Formula & Space group & Case & Theory & Remark & Surface energy [J/m2] \\
\hline
LiSrPd2As2 & P-3m1 & (01-12) surface & r²SCAN & - & 0.7 \\
(001) Fe₁₃Ge₂ surface & C2/m & - & r²SCAN & - & 2.2 \\
(110) ScMg₂Ag surface & Fm3̄m & - & r²SCAN & - & 1.0 \\
PrRu4Sb12 & Im-3 & (310) surface & r²SCAN & - & 1.0 \\
(010) CaAu₆ surface & C2/c & - & r²SCAN & - & 0.9 \\
(110) La₃MgO surface & Pm3̄m & - & r2SCAN+rVV10 & - & 1.2 \\
(101̄3) CaCu₂Si surface & P6₃/mmc & - & r²SCAN & - & 1.1 \\
(021̄) Lu₄Ti₃O₁₂ surface & P1̄ & - & r²SCAN & - & 0.8 \\
Ba8Ca8CrMo7F56 & P1 & (011) surface & r2SCAN+U & - & 0.6 \\
(101̄2) InHf₄N₃ surface & P6₃/mmc & - & LDA & - & 2.2 \\
(213̄0) LuPt₂Cu₃ surface & P6/mmm & - & r2SCAN+rVV10 & - & 2.0 \\
Fe6Ga & R-3m & (02-27) surface & r²SCAN & - & 2.3 \\
Sr8InAl11O24Se2 & P-4 & (101) surface & r²SCAN & may be polar & 1.2 \\
(331) Gd₂Os surface & Fm3̄m & - & r2SCAN+rVV10 & - & 1.3 \\
(310) Ba₆Ga₇O₁₆ surface & I4̄3d & - & r²SCAN & - & 0.6 \\
Sr2MnZn2As2O2 & I4/mmm & (103) surface & r²SCAN & - & 0.8 \\
(110) Na₂PtH₂F₈ surface & C2/m & - & r²SCAN & - & 0.2 \\
(331) Ta₃Re surface & Fm3̄m & - & r²SCAN & - & 3.2 \\
(112) Er₂FeGa₈ surface & P4/mmm & - & r²SCAN & - & 1.1 \\
(013) Ca₂PO₃N surface & Pnma & - & r2SCAN+rVV10 & - & 1.3 \\
(110) CsCl-type YAg surface & - & - & r²SCAN & - & 1.1 \\
SnGe2Si & I-42d & (102) surface & GGA-PBEsol & - & 1.0 \\
NaZnGe & P21/c & (10-2) surface & r²SCAN & - & 0.6 \\
(201) LaMg₄Cu₂ surface & P4₂/mnm & - & r²SCAN & - & 1.0 \\